Computed values

A B interstitial (B_i) in 1T-HfS2 in P-3m1, No. 164 was studied in DD-RSH-CAM (remark: a lower state may be missing; the guest may have taken a host atom's site; this method missed its lab check), where its maximum stable charge state equals 3 e. An O atom (neighbours Ga at 2.01 Å (which has 5 O), Ga at 2.02 Å (5 O), In at 2.10 Å (4 O), In at 2.25 Å (5 O); 3.41 Å from the defect) at an O vacancy (charge +1; the missing O was bonded to 1 In, 1 Ga and 1 Zn; nearest metals Ga at 1.7 Å, Zn at 2.0 Å, In at 2.1 Å, In at 3.2 Å and Zn at 3.5 Å) in amorphous In-Ga-Zn oxide (In:Ga:Zn = 2:3:1) was studied in r2SCAN (remark: a learned potential made the glass; this form is never the stable one in HSE06), where its site-projected s spin magnetisation (PAW sphere) equals 0.005 electrons and its on-site p spin magnetisation within the PAW radius equals 0.048 electrons. Within transition-state theory on optB88-vdW//r²SCAN+rVV10, RuO4 adsorbed on a full inhibitor layer of butylamine (bound by BuNH2 → C4H10N* + ½ H2; 6.1 per nm²), less one molecule per cell, on clean copper (111) surface (1.48 nm² of surface per supercell) (remark: not checked against measurements; with estimated vibrations) is found to have an Arrhenius activation energy of molecular desorption at 250 °C of 2.86 eV, a log10 of the rate constant for non-dissociative desorption in s⁻¹ at 150 °C of -17.0, a log10 of the rate constant for non-dissociative desorption in s⁻¹ at 250 °C of -10.5 and a log10 of the rate constant for non-dissociative desorption in s⁻¹ at 350 °C of -6.1. The V_Ti–Cl complex in NTi in Fm-3m, No. 225 was studied in PBEsol on rescaled r²SCAN geometries (remark: not checked against measurements; the small cell strains the interstitial, raising its energy), where its common logarithm of the vacancy content per matrix atom that puts half of the Cl in Cl–vacancy complexes at 100 °C equals -36.2, its common logarithm of the vacancy content per matrix atom that puts half of the Cl in Cl–vacancy complexes at 400 °C equals -20.1 and its common logarithm of the vacancy content per matrix atom that puts half of the Cl in Cl–vacancy complexes at 800 °C equals -12.5. CH3 on HfN(100) with mixed Hf/N termination (slab area 1.03 × 10⁻¹⁴ cm² per cell) was studied in optB88-vdW//rev-vdW-DF2 (remark: not checked against measurements), where its mean adsorption energy per adsorbate at 9.7 per nm² (negative values mean binding) equals -2.15 eV and its mean adsorption energy per adsorbate at 10.7 per nm² (negative values mean binding) equals -1.93 eV. One impact of a neutral 6.8 eV Xe atom on clean (111) surface of platinum (30° off-normal incidence, aimed along a line 0.85 Å from one top-layer Pt atom and 1.93 Å from another, substrate temperature 0 K, depths relative to the highest substrate atom, negative above it) was studied in r²SCAN molecular dynamics (remark: one trajectory, not a mean), where its slab KE at t = 1.3 fs equals 0.00 eV, its slab KE at t = 24 fs equals 0.00 eV, its slab KE at t = 44.4 fs equals 0.00 eV, its slab KE at t = 64.9 fs equals 0.00 eV, its slab KE at t = 86.4 fs equals 0.05 eV and its slab KE at t = 118.6 fs equals 1.48 eV. Within HSE06-D3//r²SCAN+rVV10, ClF3 adsorbed on bare amorphous InGaZnO4 (coverage 0.86 per nm², intact) (remark: not checked against measurements; partly dissociated, with a bond stretched by over 18%; one small patch, and a learned potential made the glass; at best metastable, as a reacted form is lower in r2SCAN+rVV10) is found to have a ΔE_ads (negative means binding) of -0.96 eV. An In atom (neighbours O at 2.01, 2.09, 2.12 and 2.18 Å; nearest metal Zn at 2.92 Å; 2.03 Å from the defect) at an O vacancy (charge +1; the missing O was bonded to 2 In, 1 Ga and 1 Zn; nearest metals Ga at 1.8 Å, In at 2.0 Å, Zn at 2.4 Å, In at 2.7 Å and In at 3.6 Å) in amorphous phase of In-Ga-Zn-O with 5:1:6 cation stoichiometry was studied in HSE06 on r²SCAN geometries (remark: a learned potential made the glass; this form is never the stable one in HSE06), where its site-projected s spin magnetisation (PAW sphere) equals 0.028 electrons, its on-site p spin magnetisation within the PAW radius equals 0.030 electrons and its d contribution to the atomic spin moment inside the PAW sphere equals 0.018 electrons. Within ωB97M-V/SMD//B3LYP-D4, the water-induced splitting of the Si–N linkage of Si(NH2)2F-NH2 (a molecular model of silicon nitride) in aqueous media (associative route in pure H₂O, 3 explicit waters in addition to the reactants) (remark: this method missed its lab check; the change with temperature is unreliable; ωB97M-V's Si-N barriers are far below those from measured etch rates) is found to have a Gibbs free energy of activation ΔG‡ at 80 °C for the greatest climb from the reactants or any previously reached minimum of 78.8 kJ/mol, a log10 of the Eyring rate constant per bond (s⁻¹) in pure water at 80 °C of 1.2, a Gibbs free energy of activation ΔG‡ at 160 °C for the greatest climb from the reactants or any previously reached minimum of 95.7 kJ/mol and a log10 of the Eyring rate constant per bond (s⁻¹) in pure water at 160 °C of 1.4. AgMgSb in F-43m, No. 216 (cell and coordinates from the r²SCAN meta-GGA) was studied in PBEsol (remark: without dispersion, so weakly bound layers or chains may lie too far apart), where its G/A (ballistic) across (001) equals 0.200 ×10¹⁵ S/m², its G/A (ballistic) across (110) equals 0.204 ×10¹⁵ S/m² and its G/A (ballistic) across (111) equals 0.208 ×10¹⁵ S/m². V_O defect in amorphous In2O3 (site-averaged) was studied in DD-PBE0 (remark: a learned potential made the glass; may be too deep; leaves out levels buried in the valence band, so may be too shallow; some of its traps are shallow in r2SCAN, and may ionise in a larger cell), where its position of the filled Kohn-Sham defect state relative to the CBM, q = 0 equals -1.23 eV. Within r²SCAN+rVV10, a single Rh adatom on bare CoSi2(111), ending in a Si-Co-Si trilayer (surface reactions not excluded) (remark: this method missed its lab check; it reacts with the surface, and a lower structure may well be missing) is found to have an energy released on adsorbing a free atom from vacuum (positive if exothermic) of 6.67 eV. The reaction Si-O + NH3 → Si-NH2 + H-O of one molecule with one Si-O bond in amorphous Al2SiO5 (at one 1.57 Å bond picked for a low transition state, with the attacked Si bonded to 4 O, and the leaving O to 1 Si and 1 Al at an angle of 147° to the bond) was studied in PBE0-D3(BJ) on r²SCAN+rVV10 geometries (remark: not checked against measurements; a learned potential made the glass; other bonds change too; the search is unsure in glasses with a metal), where its initial-state energy (molecule next to the bond) referenced to the free gas and the bare glass equals -0.81 eV. B1-phase GaN with Mg occupying 4.17% and Ti occupying 4.17% of cation sites (relaxed lattice parameters and positions (zero stress), one Ga44Mg2Ti2N48 SQS, no configurational averaging) was studied in HSE06 on r²SCAN+rVV10 geometries (remark: the same calculation in r2SCAN+rVV10 missed its lab check), where its energy relative to the wurtzite-type (B4) structure equals 838.0 meV per formula unit. the gas-phase dissociation RuCpMe → RuMe + Cp was studied in PBE0-D3(BJ)//ωB97X-D3(BJ) (remark: not checked against measurements), where its ΔE_diss(0 K) equals 3.73 eV. Within HSE06 on HSE06+D3(BJ) geometries, a Sn atom (bonded to 4 O at 2.17 to 2.25 Å; 6.5 Å into the SnO from the interface) in a stack of amorphous Al2O3 on SnO(001) (remark: one small model of the interface) is found to have an IAO atomic charge of tin in the electronic ground state of 0.84 e.